Calculated properties

According to rev-vdW-DF2, gaseous Cr(C7H5N)2 (C7H5N has SMILES N#Cc1ccccc1) (from the crystal with space group P21/c, 4 formula units per primitive cell) has a dipole moment of 4.66 D, a lowest harmonic wavenumber of 27 cm-1 and a mean Cr-C bond length of 2.137 Å.
According to r²SCAN on HSE06 geometries, the vacancy–Mn complex (V(N)–Mn(Ga)) in wurtzite GaN (P63mc) (charge +1, spin 2, about Cs symmetry, nucleus: Ga with 4 N at 1.93 to 1.95 Å, 3.23 Å from the atom with the most spin, mean of 2 alike) (remark: the isotropic part lacks core polarization; in a test radical the isotropic part was over 25% off the all-electron value) has an isotropic ⁶⁹Ga hyperfine coupling a of 18.5 MHz and an axial ⁶⁹Ga hyperfine coupling b (A∥ = a + 2b) of 1.38 MHz.
At the HSE06 hybrid DFT level, C on O's site next to F on O's site in monoclinic ZrO2 (P21/c) (charge 0, spin 1/2, on the O site with 4 Zr at a mean 2.21 Å and the O site with 3 Zr at a mean 2.09 Å, about C1 symmetry, nucleus: O with 4 Zr at 2.15 to 2.30 Å, 2.59 Å from the atom with the most spin) (remark: this charge is never the stable one) shows an isotropic ¹⁷O hyperfine coupling a of -22.2 MHz, an axial ¹⁷O hyperfine coupling b (A∥ = a + 2b) of -9.45 MHz, a quadrupole coupling eQVzz/h of ¹⁷O of -1.06 MHz, a field-gradient asymmetry η of 0.33, a net spin on the atom (in its Voronoi cell) of 0.061 electrons and a net s spin on the atom (in its PAW sphere) of 0.003 electrons.
According to r²SCAN+rVV10, the etch step *Mg + *OH + HCl(g) + H2O(g) → *Mg-Cl + H2O(g) + H2O(g) (HCl turning OH into H2O, with H2O as the proton's relay) on MgO(111), hydroxylated, bridging OH at 13.1 per nm² (0.91 nm² cell) (remark: the saddle covers only a later part of the step; the saddle may be that of another motion; so low a frequency is only rough) has a lower bound on the transition state's imaginary frequency of 39 cm-1.
At the HSE06 hybrid DFT level, near-interface V_P, fully strained (pseudomorphic) In0.5Ga0.5P on GaAs(001) (0.7 Å into the In0.5Ga0.5P from interface 1, at a site bonded to 3 Ga + 1 In, Fermi level at the VBM of GaAs, against black P) (remark: one site in one model; not converged with the cell's size; not checked against measurements) shows a formation energy (charge -1) of 3.85 eV and a formation energy (charge -2) of 5.14 eV.
According to HSE06 ΔSCF on r²SCAN+rVV10 geometries, a C atom (in C5HF6O2; bonded to 3 F and C; C-F 1.32 to 1.35 Å, C-C 1.55 Å) of reacted hexafluoroacetylacetone (enol) (split into C5HF6O2 (on In) and H (on O)) on hydroxylated bixbyite In2O3(111), with 3.4 bridging OH per nm² (coverage 0.56 per nm²) (remark: its lab check passed, but had no case like this; other products may be lower; less sure, as electrons probably drifted into a level that the hole pulls down) has a core-level C 1s binding energy (from the vacuum level of the adsorbate-free surface, calibrated to one measured line) of 297.06 eV.
According to ωB97X-D3(BJ), the reactant complex of the gas-phase protolysis MoO2(acac)2 + CH3CH(CH3)OH → MoO2(CH3CH(CH3)O)(acac) + Hacac (singlet; Hacac: acetylacetone (enol), acac: acetylacetonate) has a H-O distance (bond that the reaction forms) of 1.91 Å and a H-O Mayer bond order (bond that the reaction forms) of 0.02.
According to r²SCAN+rVV10, the band of the O-H stretch of weakly hydrogen-bonded OH bonded to two Ir (one mode per cell) at the reacting site after the step H2O → OH* + H* (H2O dissociates at a bond to H) on Ir(111) with no preadsorbed species (1.0 nm² cell) (remark: not checked against measurements; the product may have lower forms) has an infrared intensity (per cell, field normal to the surface) of 6.5 km/mol.
At the PBEsol on HSE06 geometries level, a Si dangling bond (backed by three Si) (charge 0; spin moment 1 μB; 0.9 Å into the Si from the interface; nearest its centre are Si at 0.0 Å, Si at 2.3 Å and Si at 2.3 Å) in a stack of (001)Si/SiO2 structure at 1.5% equibiaxial compressive strain (remark: atoms' shifts narrowly missed their lab check; one small model of the interface) shows an initial-state Si 2p binding-energy shift caused by the defect (one atom 0.0 Å from the defect's centre) of 0.26 eV, an initial-state Si 2p binding-energy shift caused by the defect (mean over 2 atoms 2.3 Å from the defect's centre) of 0.02 eV, an initial-state Si 2p binding-energy shift caused by the defect (one atom 2.4 Å from the defect's centre) of 0.08 eV, an initial-state O 1s binding-energy shift caused by the defect (one atom 3.2 Å from the defect's centre) of 0.03 eV, an initial-state O 1s binding-energy shift caused by the defect (one atom 3.3 Å from the defect's centre) of 0.01 eV and an initial-state Si 2p binding-energy shift caused by the defect (mean over 2 atoms 3.4 Å from the defect's centre) of 0.03 eV.
According to r2SCAN meta-GGA, a Zn atom (bonded to 4 O; 2.38 Å from the defect) at interstitial H (charge +1; as a hydroxyl; nearest metals Zn at 2.3 Å, Zn at 2.4 Å, Zn at 2.4 Å, Ga at 2.6 Å and Zn at 3.1 Å) in amorphous oxide of Ga and Zn in the atomic ratio 1:5 (remark: not checked against measurements; a learned potential made the glass; includes a lasting rearrangement of the glass; without the cell's charged background, about 0.2 eV higher per unit of positive charge; with the core hole its sign may differ) has an initial-state Zn 1s binding-energy shift (relative to its element's mean in the defect-free film) of -0.03 eV and an initial-state Zn 1s binding-energy shift (relative to the same atom without the defect) of 0.19 eV.
According to DFT-LDA, the antipolar Pbca phase of ZrO2 with Sr substituted on 6.25% of the cation sites and 3.12% of the O sites vacant for charge compensation (clamped to the polar phase's (001) plane at +2% biaxial strain, in its own lowest orientation, one quasi-random Zr30Sr2O62 cell) (remark: not checked against measurements) has a shortest edge of the pseudocubic cell of 4.951 Å, a middle edge of the pseudocubic cell of 5.122 Å and a longest edge of the pseudocubic cell of 5.338 Å.
According to HSE06 hybrid DFT, interstitial H near the interface of GeO2 on Ge(111) (1.5 Å into the amorphous GeO2 from interface 1, bonded to 1 O at charge +1, bonded to 1 O at charge -1) (remark: one site in one model) has a net spin moment (charge state +1) of 0.00 μB, a length of the H atom's shortest bond, to O (charge state +1) of 1.019 Å and an intrinsic atomic orbital (IAO) charge of the H atom (charge state +1) of 0.38 e.
According to HSE06//r²SCAN+rVV10, one Fe adatom on H/Si(100)-(2×1) with H–Si–Si–H dimers (remark: the same calculation in r2SCAN+rVV10 missed its lab check on barriers; the adatom is metastable, as it's lower once it enters or rearranges the surface; it may sink or react before it hops; it lies within the top layers, so is no ordinary adatom; assumes that the spin changes freely along the path) has a hopping diffusion barrier in the second easiest direction of 1.153 eV.
According to r²SCAN+rVV10, a surface Rh atom (bonded to 9 Rh, and to Ru of the adsorbate; level with the adsorbate-free surface's top heavy atom; one of 3 alike) beside reacted RuCp2 (split into C5H5Ru (on Rh) and C5H5 (on Rh)) on bare (111)-oriented rhodium surface (coverage 1.01 per nm²) (remark: other products may be lower) has a shortest bond length Rh-Rh of 2.58 Å, a longest bond length Rh-Rh of 2.91 Å and a bond length Rh-Ru (to the adsorbate) of 2.43 Å.
According to r2SCAN meta-GGA, an O atom (bonded to 1 In and 2 Ga; 2.86 Å from the defect) at an O vacancy holding one H (charge +1; as H on metal; the missing O was bonded to 1 In and 2 Ga; nearest metals Ga at 1.9 Å, In at 2.2 Å, Ga at 2.3 Å, Ga at 3.1 Å and Ga at 3.7 Å) in amorphous oxide of In and Ga in the atomic ratio 1:2 (remark: not checked against measurements; a learned potential made the glass; without the cell's charged background, about 0.2 eV higher per unit of positive charge; with the core hole its sign may differ) has an initial-state O 1s binding-energy shift (relative to its element's mean in the defect-free film) of 0.31 eV and an initial-state O 1s binding-energy shift (relative to the same atom without the defect) of 0.04 eV.
At the ωB97M-V/SMD//B3LYP-D4 with no outer waters level, the aqueous conversion of [Pb(C6H6O7)(H2O)5] (distorted pentagonal pyramidal, singlet, ligand bound by 1 carboxyl O, protonated at alcohol O and carboxyl O) to [Pb(C6H6O7)(H2O)3] (square pyramidal, singlet, ligand bound by 1 alcohol OH and 1 carboxyl O, protonated at carboxyl O and coordinated alcohol O) (balanced by liquid water; ligand, in any protonation state: citrate) (remark: not checked against measurements) shows a standard Gibbs energy change at 25 °C of -9.7 kJ/mol.
At the PBE0-D3(BJ)//ωB97X-D3(BJ) level, gaseous SeMe(NEt2) (name: (diethylamido)(methyl)selenium) (remark: not checked against measurements; the ion is at best metastable) shows an adiabatic ionization energy of 6.99 eV.
According to rev-vdW-DF2, the band of the torsion of NH2 bonded to Hf (mixed with the wag of NH2 bonded to Hf; rock of NH2 bonded to Hf; one mode per cell) at the reacting site after the step N-Hf(NH2)(NEtMe)2* + NH3 → N-Hf(NH2)2(NEtMe)* + HNEtMe (earlier: Hf(NEtMe)4 binds at N-H and loses NEtMe as HNEtMe, then NH3 replaces the grafted group's NEtMe with NH2, releasing HNEtMe) on (0001)-oriented β-Si3N4 with 6.0 NH2 and 6.0 NH surface species per nm² (1.5 nm² cell) (remark: not checked against measurements; the product may have lower forms; less sure, as it couples to atoms that were held) has an infrared intensity (per cell, field normal to the surface) of 2.2 km/mol.
At the DD-r²SCAN level, a Sb dopant on an Y site in bixbyite Y2O3 (in its lowest form at each charge) (remark: not checked against measurements) shows a lowest principal value of the elastic dipole (positive if it expands the crystal) (charge -2, Fermi level at the valence band top) of 10.8 eV, a middle principal value of the elastic dipole (positive if it expands the crystal) (charge -2, Fermi level at the valence band top) of 15.2 eV and a highest principal value of the elastic dipole (positive if it expands the crystal) (charge -2, Fermi level at the valence band top) of 15.7 eV.
According to r2SCAN meta-GGA, a Ga atom (bonded to 4 O; 2.70 Å from the defect) at interstitial H (charge +1; as a hydroxyl; nearest metals Ga at 2.4 Å, In at 2.6 Å, Ga at 2.7 Å, Ga at 2.9 Å and Ga at 3.0 Å) in amorphous In-Ga oxide (In:Ga = 1:5) (remark: not checked against measurements; a learned potential made the glass; without the cell's charged background, about 0.2 eV higher per unit of positive charge; with the core hole its sign may differ) has an initial-state Ga 1s binding-energy shift (relative to its element's mean in the defect-free film) of -0.10 eV and an initial-state Ga 1s binding-energy shift (relative to the same atom without the defect) of 0.05 eV.
At the RPBE level, germanium at the coincidence-lattice interface between Ru(0001) and the O-terminated (0001) face of α-quartz SiO2 (one solute atom per 0.82 nm², matched at 13:4 surface cells, rotated by 13.9°, SiO2 strained by -0.9% and -0.9%) (remark: not checked against measurements; an idealized interface, with no sites tried inside the SiO2) shows a segregation energy from a substitutional site in bulk Ru (negative if bound) (most stable site) of -1.06 eV.
According to r2SCAN meta-GGA, diffusion of interstitial As in BN (F-43m) (path: the lowest for long-range travel, charge -1) (remark: a rival form or path lies close; not checked against measurements) has a migration barrier at a hydrostatic volume change of -1.5% of 6.715 eV, a migration barrier at a hydrostatic volume change of +1.5% of 6.703 eV, a migration barrier at -2% biaxial strain in the (001) plane in the most favourable orientation of 6.770 eV, a migration barrier at +2% biaxial strain in the (001) plane in the most favourable orientation of 6.564 eV, a migration barrier at -1% strain under uniaxial stress along [110] in the most favourable orientation of 6.693 eV and a migration barrier at +1% strain under uniaxial stress along [110] in the most favourable orientation of 6.653 eV.
According to B3LYP-D4/C-PCM, the first transition state in the aqueous cleavage of the Si-O bond of Si(OSiH3)3-OH (a cluster model of SiO2) by water (helped by acetic acid) (3 further explicit waters, etchant at 1 mol/L, associative path; at this point: Si-O forms) has a Si-O distance (bond to the leaving group) of 1.662 Å, a magnitude of the imaginary frequency of 91 cm-1, a Si-O distance (forming bond) of 2.251 Å and an angle between the forming bond and the bond to the leaving group of 81 degrees.
According to r²SCAN+rVV10, the etch step *TiCl2 + HCl(g) → *TiCl2-Cl + H (on 1 O) (HCl splitting its H-Cl bond; once the site has reacted with 2 HCl) on bare anatase TiO2 (001) slab (1.28 nm² cell) (remark: the reference surface relaxed to a lower form; the surface is metastable, as it has a lower form) has a Ti-Cl distance at the transition state (a bond that the reaction forms) of 2.71 Å, a Cl-H distance at the transition state (a bond that the reaction breaks) of 1.40 Å and a lower bound on the transition state's imaginary frequency of 280 cm-1.
At the r²SCAN+rVV10 level, a silicon dangling bond back-bonded to three oxygen atoms near the interface of SiO2 with Si0.5Ge0.5(001) coherently strained to Si (3.6 Å into the amorphous SiO2 from interface 2, total charge 0, reaction: Si-H + HF → Si-F + H2) (remark: one path at one site in one model; not checked against measurements) shows a reverse barrier of 2.61 eV.
According to rev-vdW-DF2, CH3CH2CH* → CH3CH2C* + H* on Si/Ti-terminated Ti5Si3(0001) (remark: the program warned about an electronic state) has a C-H distance in the transition state (breaking bond) of 1.56 Å, a magnitude of the transition state's imaginary frequency (rigid slab) of 925 cm-1, a net Bader charge on the adsorbate in the transition state of -1.32 e and a zero-point correction to the forward barrier of -0.12 eV.
At the HISS level, the Sn–Li complex (Sn(In)–Li(Zn)) in InGaZnO4 (P2/m) (with its cations ordered, on the In site with 6 O neighbours at a mean 2.19 Å, net spin 1 μB at charge +1 and 0 μB at charge 0, in a metastable form at charge +1) (remark: the pair isn't bound at some charges; from an extrapolated curve; such barriers missed their lab check, and real ones can be far lower) shows a Marcus capture barrier (electron capture at charge +1) of 0.77 eV, a classical capture barrier from the configuration-coordinate curves (hole capture at charge 0) of 0.05 eV and a Marcus capture barrier (hole capture at charge 0) of 0.06 eV.
According to r²SCAN+rVV10, the reaction N(g) → N(surface) on N/Ag(111) with 3.5 N atoms nm⁻² adsorbed on the originally clean surface (0.86 nm² cell) (remark: this method missed its lab check; a rebuilt layer, which a real surface needn't reach) has a mean reaction energy (from zero up to this coverage) of -2.12 eV.
According to LAK on r²SCAN geometries, an O atom (bonded to 2 Ga and 2 Zn; 2.79 Å from the defect) at interstitial H (charge -1; as H on metal; nearest metals Ga at 1.6 Å, Ga at 2.5 Å, Zn at 2.7 Å, Ga at 2.8 Å and Zn at 3.0 Å) in amorphous oxide of Ga and Zn in the atomic ratio 1:1 (remark: such values missed their lab check; a learned potential made the glass; usually not the lowest form at this charge; includes a lasting rearrangement of the glass; the sign means little, as η is near 1) has a quadrupole coupling C_Q of ¹⁷O of -2.97 MHz.
At the rev-vdW-DF2 level, the reaction (CH3)2NNH2* → N(CH3)2* + NH2* on Mo(110) precovered with 1.7 PhEt per nm² (1.75 nm² cell, PhEt: ethylbenzene) (remark: the search may have missed a lower arrangement of the layer) shows a N-N distance in the transition state (breaking bond) of 1.80 Å, a magnitude of the transition state's imaginary frequency (rigid slab) of 560 cm-1, a net Bader charge on the adsorbate in the transition state of -0.24 e and a zero-point correction to the forward barrier of -0.10 eV.
At the r²SCAN molecular dynamics level, one impact of a neutral 25 eV Ar atom on aminated monoclinic HfO2(001) with 3.8 bridging NH2 and 3.8 bridging OH per nm² (incident along the normal, aimed at a point 0.1 Å from the highest Hf atom, on a line that passes 1.90 Å from H 1.2 Å above the top and 1.82 Å from N 0.4 Å above the top, slab at 0 K) (remark: one trajectory, not a mean) shows a greatest depth of the Ar (below the host's highest atom, negative above it) of -0.60 Å, a closest approach of the projectile to any H atom of 2.12 Å, a closest approach of the projectile to any Hf atom of 1.62 Å, a closest approach of the projectile to any N atom of 2.16 Å, a closest approach of the projectile to any O atom of 2.11 Å and a greatest recoil energy of any of the slab's O atoms of 0.83 eV.
At the r²SCAN with semicore states level, an O atom (bonded to 1 In and 2 Ga at 1.87 to 2.12 Å) in amorphous multicomponent oxide with In, Ga and Zn cations in a mole ratio of 1:4:1 (defect-free, quenched sample 6) (remark: such values missed their lab check; a learned potential made the glass) shows a quadrupole coupling C_Q of ¹⁷O of 4.79 MHz.